Simulation summary

Q: What does r²SCAN give for Mn on the Hf site (MnHf) in monoclinic hafnium(IV) oxide [P2₁/c, #14] (in its lowest form at each charge) (remark: the supercell may bias an open shell's anisotropy; not checked against measurements)?
A: The P_min (q = -1, E_F at VBM), lowest principal value of the elastic dipole tensor P_ij (P > 0 for expansion) is -5.5 eV, the elastic dipole tensor, middle principal component, q = -1, E_F at VBM, positive if the defect expands the lattice is 0.8 eV and the largest principal value of the elastic dipole tensor in charge state -1 with the Fermi level at the VBM (positive for lattice expansion) is 1.7 eV.

Task: estimate the DD-r2SCAN result for P on C's site next to P on Si's site in 4H-SiC [P63mc] (in its lowest form at each charge) (remark: the pair may not be bound; not checked against measurements).
Answer: P_min (q = +2, E_F at VBM), lowest principal value of the elastic dipole tensor P_ij (P > 0 for expansion) 8.0 eV, elastic dipole tensor, middle principal component, q = +2, E_F at VBM, positive if the defect expands the lattice 16.3 eV and largest principal value of the elastic dipole tensor in charge state +2 with the Fermi level at the VBM (positive for lattice expansion) 17.1 eV